Si(111) with a single bromine atom chemisorbed on each first-layer silicon atom, etch step (*Si)3SiBr + HCl(g) → (*Si)2SiBrCl + *SiH (HCl breaking the Si-Si back bond), periodic slab with a lateral area of 1.15 nm² | r2SCAN+rVV10 | length of the new Si-Cl bond in the product 2.04 Å | length of the new Si-H bond in the product 1.50 Å
Si0.5Ge0.5(100), with OH on each dimer's Si and H on its Ge, on alternate sides of the row, etch step (*Ge)2(*GeH)Si(OH) + HCl(g) → (*Ge)2SiCl(OH) + *GeH2 (HCl breaking the Si-Ge dimer bond), at the Si that starts bonded to O at 1.66, Ge at 2.39, Ge at 2.39 and Ge at 2.46 Å, whose 2.46 Å bond breaks, 1.22 nm² cell | r2SCAN+rVV10 (remark: one random arrangement of the alloy) | length of the new Si-Cl bond in the product 2.07 Å | length of the new Ge-H bond in the product 1.52 Å